DFT results

rev-vdW-DF2 gives trigonal HfSeTe (P3m1) an atomic volume of 28.1 Å³ per atom.
PBEsol predicts that trigonal CdHgSTe (P3m1) has an atomic volume of 29.4 Å³ per atom.
GFN1-xTB (tight binding) gives trigonal Al6GaBAs8 (P3m1) an atomic volume of 20.9 Å³ per atom.
MACE-MPA-0 (machine-learned potential) predicts that CdZnO2 (P3m1) has an atomic volume of 14.6 Å³ per atom.
PBE gives SnSiO4 (Cmmm) an atomic volume of 10.2 Å³ per atom.
PET-OMAD-S (machine-learned potential) predicts that cubic K2AgInCl6 (Fm-3m) has an atomic volume of 27.0 Å³ per atom.
PET-OMat-S (machine-learned potential) predicts that orthorhombic TiNbO4 (Cmmm) has an atomic volume of 11.5 Å³ per atom.
PBE predicts that TiCoGe (P-62m) has an atomic volume of 13.8 Å³ per atom.